{"compound": "La5Si3N9", "space_group": "Cmce", "method": "DFT (r2SCAN)", "effective mass of electrons along the crystallographic b axis [m_e]": 0.97, "electron effective mass along c [m_e]": 2.5, "electron effective mass m_e* along the a direction [m_e]": 5.2}
{"compound": "V2MgO4", "space_group": "P1", "method": "r2SCAN+U shifted to the HSE06 gap", "index of refraction at 50° to the a-axis for a wavelength of 589 nm": 2.13, "n at 589 nm along the indicatrix axis 30° from the crystallographic c axis": 2.16, "RI at 589 nm (vibration direction 34° from b)": 2.23}